First-principles data

Crystal  Space group  Method  Bulk modulus B<sub>0</sub> [GPa]
CsTa9Te16  P-3m1  r2SCAN+rVV10  32
BeAl2GeN4  I-42m  r²SCAN  208
K3Mg3SbAs2  Cmme  r2SCAN+rVV10  29
tetragonal BaYZr<sub>3</sub>Os<sub>2</sub>SnS  P4/nmm, no. 129  r²SCAN  88